cubic ScAl (Pm-3m), Cu dissolved, rich limits set by the pure elements or spontaneous vacancies, ignoring other compounds
functional: RPBE on r2SCAN geometries
remark: the same calculation in r2SCAN missed its lab check; may not be converged with the cell's size; this route is in doubt
equilibrium activation energy Q for diffusion via Sc vacancies in the Sc-rich limit, measured from its lowest-energy site: 3.68 eV
equilibrium activation energy Q for diffusion via Sc vacancies in the Al-rich limit, measured from its lowest-energy site: 1.54 eV